* ZrPt4Al (I4/mmm): DFT-r2SCAN average volume per atom 16 Å³/atom
* Pd3NiSe (#4): DFT-r2SCAN average volume per atom 15 Å³/atom
* Ru3Ca2O8 (#12): DFT-r2SCAN net moment per magnetic atom from an unconstrained noncollinear calculation 0.00 Bohr magnetons
* Mo3GaO6 (#1): DFT-r2SCAN ρ 5.04 g/cm^3, formation energy with respect to competing phases 260 meV per atom, cohesion energy 5.37 eV/atom
* C2H4As4O4 (#11): HSE06+D3 average volume per atom 13 Å³/atom
* Ga2RuO5 (C2/c): DFT-r2SCAN largest local moment 1.11 Bohr magnetons, saturation magnetization 0.00 T, ferromagnetic stabilization energy relative to the lowest competing magnetic order -22 meV per magnetic atom
* Li4Si3B4F28 (#217): G0W0@r²SCAN, before the exciton calculated fundamental gap from G0W0 without electron–hole interaction 13.30 eV
* Mo3N4 (#14): DFT-r2SCAN ρ 7.54 g/cm^3, cohesion energy 5.70 eV/atom, density of states at the Fermi level 0.07 per eV per atom